First-principles data

formula, system, functional, remark, log10(k_des/s⁻¹) for molecular desorption at 250 °C
amorphous SiO2 with 4.1 OH per nm², "MoOCl4 adsorbed on a full inhibitor layer of trimethoxy(propyl)silane (bound by Si(nPr)(OMe)3 + H* → SiC5H13O2* + CH4O; 2.8 per nm²), 1.45 nm² cell", transition-state theory on r2SCAN+rVV10, not checked against measurements; one patch of a glass that a learned potential made; the slab has a lower form; with estimated vibrations, 12.8